First-principles data

At the DFT (r2SCAN) level, Zr2PdPtCu2In2 (P-4m2) shows a phonon-limited basal-plane resistivity at 300 K of 44.84 μΩ·cm, a ρ_c (phonon-limited, 300 K) of 48.96 μΩ·cm, an EPC constant λ of 0.431 and a 300 K electron mean free path of 4.792 nm.
At the RS-DDH level, Cu4TaNb3O12 (C2) shows a computed bandgap of 2.8 eV.